Calculated properties

A sulfur interstitial in Ta2N (space group P-31m, No. 162) (ground-state site, S source: H2S, by-product: H2) was studied in r²SCAN+rVV10 on rescaled r²SCAN geometries (remark: not checked against measurements; the lowest interstitial has a host atom off its site, which may take a high barrier to reach; in the undisturbed crystal it would dissolve less, bind to vacancies more strongly and perhaps move faster), where its solution energy E_sol excluding zero-point energy equals 2.79 eV and its E_sol incl. r2SCAN ZPE equals 2.73 eV. The V_Mo–B complex in Mo2C (space group Pbcn, No. 60) (B neighbouring 1 C and 4 Mo, vacancy creation included, B dissolved from rhombohedral α-B, Mo removed to its elemental phase) was studied in DFT-r2SCAN (remark: not checked against measurements), where its solution energy E_sol excluding zero-point energy equals 2.35 eV. Interstitial Au in TiTaN2 (space group I41/amd) (an ordered alloy) was studied in RPBE on r²SCAN geometries (remark: not checked against measurements; it pushes an atom of N off its site), where its E_sol(Au) vs. bulk Au equals 9.87 eV. A substitutional iron impurity at the iridium site in IrO2 (space group P4_2/mnm, No. 136) (chemical-potential range limited by precipitation of the pure elements or by vacancies forming spontaneously, without other compounds as competing phases) was studied in RPBE on r²SCAN geometries (remark: not checked against measurements), where its heat of solution of bulk iron at the Ir-rich limit equals -1.33 eV and its heat of solution of bulk iron at the O-rich limit equals -3.16 eV. an La atom inserted into amorphous CaMgSi2O6 (q = +2 e, Fermi level in mid-gap, arithmetic mean over the global-minimum sites of the cells) was studied in PBEsol on r²SCAN geometries (remark: not checked against measurements; a learned potential made the glass; charge or spin leaves the guest in some cells), where its solution energy with bulk lanthanum as the reference state equals -2.89 eV and its incorporation energy relative to an isolated La atom equals -7.63 eV. Within RPBE on r²SCAN geometries, a substitutional iridium impurity at the aluminum site in Al2Pt (space group Fm-3m, No. 225) (remark: not checked against measurements) is found to have a heat of solution of iridium (references: bulk Ir and bulk Al) of 1.61 eV. Within RPBE on r²SCAN geometries, an iridium interstitial in Ta (space group P4_2/mnm, No. 136) (remark: not checked against measurements) is found to have an E_sol(Ir) vs. bulk Ir of 1.54 eV. Substitutional lithium in Hf (space group P6_3/mmc, No. 194) was studied in RPBE on r²SCAN geometries (remark: not checked against measurements), where its E_sol(Li) vs. bulk Li equals 0.74 eV. Within RPBE on rescaled r²SCAN geometries, the V_C–O complex in ZrC (space group Fm-3m, No. 225) (O adjacent to 6 Zr, relative to the defect-free crystal and gas-phase O2, pure C as reservoir for the removed C) (remark: not checked against measurements) is found to have a solution energy E_sol excluding zero-point energy of -3.98 eV and an E_sol incl. r2SCAN ZPE of -3.96 eV. One Ar atom in TiSi2O6 in non-crystalline form (lowest-energy solute site in one amorphous cell, centred 3.08 Å from the nearest atom of the solute-free host, minimum solute–host separation r(Ar–O) = 3.13 Å) was studied in r²SCAN on r²SCAN+rVV10 geometries (remark: not checked against measurements; a learned potential made the glass), where its incorporation energy relative to the isolated gas species (negative if bound) equals -0.06 eV. Within DFT-r2SCAN, K on Rh's site in Rh (space group Fm-3m) (remark: not checked against measurements) is found to have an E_sol(K) vs. bulk K of 4.35 eV. La on Os's site in OsAl (space group Pm-3m) (rich limits set by the pure elements or spontaneous vacancies, ignoring other compounds) was studied in RPBE on r²SCAN geometries (remark: not checked against measurements), where its heat of solution of bulk lanthanum at the Os-rich limit equals 2.83 eV and its heat of solution of bulk lanthanum at the Al-rich limit equals 2.10 eV.